First-principles data

[WC] TaIrCu4 [F-43m, #216]: density of states within about 0.4 eV of the Fermi level = 0.373 states/eV per atom
[r²SCAN+SOC] Ba4Ga2O [P21/m, #11], Al_Ga defect (7-fold site), 1 in 8: density of states within about 0.4 eV of the Fermi level = 0.711 states/eV per atom
[GGA-PBEsol] In2Al2N3P [Pm], neutral N-on-P antisite, 32-atom cell: density of states within about 0.4 eV of the Fermi level = 0.058 states/eV per atom
[HSE] beta-LiPb [Pm-3m], neutral Li-on-Pb antisite, 32-atom cell: density of states within about 0.4 eV of the Fermi level = 0.313 states/eV per atom
[vdW-DF2] Hf2Pd9Bi [P4/mmm, #123], V_Pd⁰ defect (site 3 of 4), 24-atom cell: density of states within about 0.4 eV of the Fermi level = 0.363 states/eV per atom
[r²SCAN] Ca3Zn2Ga [P-3m1]: density of states within about 0.4 eV of the Fermi level = 0.522 states/eV per atom
[HSE] Hf4VC5 [R-3m], neutral C vacancy (site 2 of 3), 30-atom cell: density of states within about 0.4 eV of the Fermi level = 0.167 states/eV per atom
[r²SCAN-L] MgIrRhAl [F-43m]: density of states within about 0.4 eV of the Fermi level = 0.305 states/eV per atom
[LDA] Cu3AsSe4 [Pmn21], neutral Cu-on-As antisite, 32-atom cell: density of states within about 0.4 eV of the Fermi level = 0.508 states/eV per atom
[optB86b-vdW] HfTiZnN [Cmcm, #63]: density of states within about 0.4 eV of the Fermi level = 0.449 states/eV per atom
[optB88-vdW] Ti5Sn2 [C2/m], Nb substituting for Ti (site 1 of 3), 1 in 20: density of states within about 0.4 eV of the Fermi level = 1.213 states/eV per atom
[r²SCAN+SOC] NbAu2 [P6/mmm, #191], Sb_Nb defect, 16.7% Sb: density of states within about 0.4 eV of the Fermi level = 0.446 states/eV per atom